According to RPBE, HfTiGeSi₃ (space group C2) has a density of states within about 0.2 eV of the Fermi energy of 0.333 states/eV per atom.

At the PBEsol level, the (110) surface of TaTiRu2 (space group P4/mmm) (4.3 Å film) shows a surface energy of 2.47 J/m².